Calculated properties

| compound | case | method | remark | minimum La–P interatomic distance in charge state +2 [Å] | lanthanum displacement from the lattice site in the +2 charge state [Å] | minimum La–P interatomic distance in charge state +1 [Å] | lanthanum displacement from the lattice site in the +1 charge state [Å] | minimum La–P interatomic distance in charge state 0 [Å] | lanthanum displacement from the lattice site in the 0 charge state [Å] |
|---|---|---|---|---|---|---|---|---|---|
| zinc blende gallium(III) phosphide | La dopant on a Ga site (La_Ga) | r²SCAN | this charge state isn't settled | 2.74 | 1.05 | 2.70 | 0.85 | 2.66 | 0.96 |